Calculated properties

formula  symmetry  method  calculated largest gap near E$_F$ [eV]  calculated E$_{LUMO}$ − E$_{HOMO}$ [eV]
Al$_4$N$_3$P  #215  hybrid DFT (HSE06)  0.613  0.613